Simulation summary

Crystal, Symmetry, Case, Functional, Remark, Result
melilite-type Ba2CuGe2O7, -, "(100) face, 12.7 Å thin film", SOGGA, -, largest single-site spin moment (m_max) 0.563 Bohr magnetons
Co2 Fe1 Ni2, I4mm, "Ni-site Au (next to 4 Fe and 8 Ni), 25% Au substitution", vdW-DF-cx, -, DOS within ~0.4 eV of EF 1.045 states/eV per atom; spin polarization around the Fermi energy -54.05 %; total spin moment per cell 13.43 Bohr magnetons; largest single-site spin moment (m_max) 2.642 Bohr magnetons
Ti3Sn, Pm-3m, "Bi substituting for Ti, 1 in 24", HSE12, -, DOS within ~0.4 eV of EF 0.718 states/eV per atom
Au1 Cu4 Hf1, F-43m, -, r2SCAN, -, DOS within ~0.4 eV of EF 0.406 states/eV per atom
Pt2 Rh1 Zn4, I4/mmm, "neutral N in an interstitial position, vs. pure elements, 28 atoms/cell", r²SCAN-L, doubtful: it includes the strain energy of another functional's geometry, E_f 2.40 eV
MgCu2P2O8, C2, "neutral O vacancy (site 2 of 4), 52-atom cell, from the pure elements", MACE-MPA-0+D3(BJ) (machine-learned potential), -, E_f 3.49 eV
Cs2 H6 Si1, Fm-3m, -, LDA, doubtful: it includes the strain energy of another functional's geometry, E_f -0.34 eV per atom
Bi1 Cl6 Cs2 Li1, Fm-3m, "Bi-site Zr, 1-in-4 replacement", r2SCAN, -, calculated maximum bandgap in the neighbourhood of the Fermi energy 3.881 eV; calculated energy gap between occupied and unoccupied states 0.000 eV
Co3 Si1 U2, P63/mmc, "(10-10) face, 13.1 Å thin film", PBEsol, -, workfunction 3.52 eV
Au1 Ga1 Te2, I-42d, "neutral Au monovacancy, vs. pure elements, 32 atoms/cell", SevenNet-l3i5 (machine-learned potential), -, E_f 0.16 eV
Ag2 Cu1 Mg1, Fm-3m, "(110) face, 6.7 Å thin film", MACE-MPA-0 (machine-learned potential), -, surface formation energy 0.82 J/m²
Mn1 Mo1 O6 Te1, -, "neutral O monovacancy (site 3 of 3) in a sheet, 36-atom supercell", HISS, doubtful, IP 6.91 eV